Calculated properties

Y8Ge3Se3S (R-3m) by r²SCAN+rVV10 => mean Bader charge (Y) 1.61 e, mean Bader charge (Ge) -2.19 e, mean Bader charge (Se) -1.56 e, mean Bader charge (S) -1.59 e
Cs(NH3)NH2 (Pnma) by r2SCAN meta-GGA => mean Bader charge (Cs) 0.85 e, mean Bader charge (N) -1.27 e, mean Bader charge (H) 0.34 e
CaNbWO6 (Pc, No. 7) by r²SCAN+U => mean Bader charge (Ca) 1.61 e, mean Bader charge (Nb) 2.84 e, mean Bader charge (W) 2.93 e, mean Bader charge (O) -1.23 e
BaIn2ZrF8 (P2/m) by r2SCAN meta-GGA => mean Bader charge (Ba) 1.74 e, mean Bader charge (In) 0.94 e, mean Bader charge (Zr) 2.88 e, mean Bader charge (F) -0.81 e
Y5MgSe6 (C2/m, No. 12) by r2SCAN meta-GGA => mean Bader charge (Y) 1.68 e, mean Bader charge (Mg) 1.68 e, mean Bader charge (Se) -1.68 e
LaAcTh2As4 (P2/m, No. 10) by r²SCAN+rVV10 => mean Bader charge (La) 1.59 e, mean Bader charge (Ac) 1.72 e, mean Bader charge (Th) 1.92 e, mean Bader charge (As) -1.79 e
Sc2Pd5Zn (Pbam, No. 55) by r2SCAN meta-GGA => mean Bader charge (Sc) 1.64 e, mean Bader charge (Pd) -0.70 e, mean Bader charge (Zn) 0.21 e
Ca2NiPt4Sb3 (P-4m2, No. 115) by r2SCAN meta-GGA => mean Bader charge (Ca) 1.47 e, mean Bader charge (Ni) 0.21 e, mean Bader charge (Pt) -1.08 e, mean Bader charge (Sb) 0.38 e
C16H16N2OS (P-1, No. 2) by r²SCAN+rVV10 => mean Bader charge (C) 0.13 e, mean Bader charge (H) 0.11 e, mean Bader charge (O) -1.21 e, mean Bader charge (N) -1.32 e, mean Bader charge (S) 0.01 e
K3Y(BO3)2 (Pnnm) by r2SCAN meta-GGA => mean Bader charge (K) 0.84 e, mean Bader charge (Y) 2.29 e, mean Bader charge (B) 2.39 e, mean Bader charge (O) -1.60 e
MgInF3 (C2/m) by r²SCAN+rVV10 => mean Bader charge (Mg) 1.79 e, mean Bader charge (In) 0.86 e, mean Bader charge (F) -0.88 e
LiNiSi4O10 (P2/c, No. 13) by r²SCAN+U => mean Bader charge (Li) 0.90 e, mean Bader charge (Ni) 1.62 e, mean Bader charge (Si) 3.36 e, mean Bader charge (O) -1.60 e
MgBe2As2 (P-3m1, No. 164) by r2SCAN meta-GGA => mean Bader charge (Mg) 1.67 e, mean Bader charge (Be) 1.59 e, mean Bader charge (As) -2.42 e
BaAl4O7 (Pnma) by r2SCAN meta-GGA => mean Bader charge (Ba) 1.69 e, mean Bader charge (Al) 2.56 e, mean Bader charge (O) -1.71 e
Ti6ON2 (P-31m) by r2SCAN meta-GGA => mean Bader charge (Ti) 0.87 e, mean Bader charge (O) -1.46 e, mean Bader charge (N) -1.87 e
BaCaS2 (R-3m, No. 166) by r²SCAN+rVV10 => mean Bader charge (Ba) 1.44 e, mean Bader charge (Ca) 1.54 e, mean Bader charge (S) -1.49 e
CsK2LiH4 (Cmcm, No. 63) by r2SCAN meta-GGA => mean Bader charge (Cs) 0.76 e, mean Bader charge (K) 0.78 e, mean Bader charge (Li) 0.87 e, mean Bader charge (H) -0.80 e
orthorhombic aluminium tungstate by r2SCAN meta-GGA => mean Bader charge (Al) 2.62 e, mean Bader charge (W) 3.03 e, mean Bader charge (O) -1.19 e
KNa2ZnF6 (P21/c, No. 14) by r2SCAN meta-GGA => mean Bader charge (K) 0.90 e, mean Bader charge (Na) 0.91 e, mean Bader charge (Zn) 1.73 e, mean Bader charge (F) -0.74 e
Y2Cu3Sn6 (I4mm) by r2SCAN meta-GGA => mean Bader charge (Y) 1.65 e, mean Bader charge (Cu) -0.47 e, mean Bader charge (Sn) -0.31 e
C8H18N4O5 (C2, No. 5) by r²SCAN+rVV10 => mean Bader charge (C) 0.55 e, mean Bader charge (H) 0.26 e, mean Bader charge (O) -1.07 e, mean Bader charge (N) -0.96 e
Ba6In2Ga (P42/mnm, No. 136) by r2SCAN meta-GGA => mean Bader charge (Ba) 0.92 e, mean Bader charge (In) -1.98 e, mean Bader charge (Ga) -1.55 e
RbTlCaBr4 (I4mm, No. 107) by r²SCAN+rVV10 => mean Bader charge (Rb) 0.87 e, mean Bader charge (Tl) 0.75 e, mean Bader charge (Ca) 1.53 e, mean Bader charge (Br) -0.79 e
AgCo5S8 (F-43m, No. 216) by r2SCAN meta-GGA => mean Bader charge (Ag) 0.45 e, mean Bader charge (Co) 0.81 e, mean Bader charge (S) -0.56 e